Simulation summary

Crystal, Case, Theory, Remark, Result
α-cristobalite SiO2(101) with a single-silanol density of 4.9 nm⁻², "band of the bend of OH bonded to Si (mixed with the Si-O stretch of OH bonded to Si; motion of the slab's own bonds; the 3rd highest in wavenumber of 3 such; 3 modes per cell) at the reacting site after the step O-H* + RuCpEt(CO)2 → O-Ru(C5H5)(CO)2* + C2H6, computational cell 1.6 nm² in area", rev-vdW-DF2, such values missed their lab check in r2SCAN+rVV10; the product may have lower forms, intensity-weighted mean harmonic frequency 872 cm⁻¹
"hydroxylated monoclinic HfO2(-111), with 2.3 terminal OH and 2.3 bridging OH per nm²", "band of the bend of OH bonded to two Hf (the 3rd highest in wavenumber of 3 such; one mode per cell) at the reacting site after the step O-H* + HfCl4 → O-HfCl3* + HCl, 1.3 nm² cell", r²SCAN+rVV10, such values missed their lab check in r2SCAN+rVV10; the product may have lower forms, harmonic frequency 780 cm⁻¹